Simulation summary

Compound	Space group	Case	Theory	Remark	Result
hexagonal Co	P6_3/mmc	cleavage along a (0001) plane doped with Ni at Co sites, Γ_Ni = 4.78 nm⁻² (1 per 4 primitive 2D cells), cell charge q = 0, cleaved between atomic planes spaced by 1.98 Å	r²SCAN+rVV10 on rescaled PBEsol geometries	not checked against measurements	W_sep(with Ni) − W_sep(pure) per Ni atom for rigid cleavage -0.01 eV; maximum traction under rigid separation (estimated at the PBEsol peak-traction opening) 36.1 GPa; peak traction change Δσ_max/σ_max,0 relative to the pure crystal (estimated at the PBEsol peak opening) -2.0 %
cubic Cu	Fm-3m	cleavage along a (111) plane doped with Ni at Cu sites, Γ_Ni = 4.52 nm⁻² (1 per 4 primitive 2D cells), cell charge q = 0, cleaved between atomic planes spaced by 2.06 Å	r2SCAN	not checked against measurements	W_sep(with Ni) − W_sep(pure) per Ni atom for rigid cleavage 0.27 eV; σ_max of the rigid traction–separation curve 23.9 GPa; relative change in maximum cleavage stress compared with the pristine crystal 7.5 %
cubic Al	Fm-3m	cleavage along a (111) plane doped with Ni at Al sites, Γ_Ni = 3.63 nm⁻² (1 per 4 primitive 2D cells), cell charge q = 0, cleaved between atomic planes spaced by 2.30 Å	r²SCAN+rVV10 on r²SCAN geometries	not checked against measurements	W_sep(with Ni) − W_sep(pure) per Ni atom for rigid cleavage 0.48 eV; peak cohesive stress in unrelaxed cleavage, approximated by the stress at r2SCAN's peak-stress opening 16.4 GPa; relative shift of the maximum traction from the pure-crystal value, estimated at the opening of maximum traction in r2SCAN 17.3 %